Computed values

[PBEsol] S replacing Si at the Σ5 (310) symmetric tilt boundary about [001] in fluorite-structured NiSi2, area per solute atom of 0.92 nm² (remark: not checked against measurements): segregation energy from a substitutional site in bulk NiSi2 (negative if bound) (most stable site) = -0.87 eV